With PET-OMAD-S (machine-learned potential), we obtain for Ta4BC (I422) (+6.75% shear strain between [001] and [100]) a ΔE vs. the undeformed cell of 27.10 meV/atom and a τ of 9.994 GPa.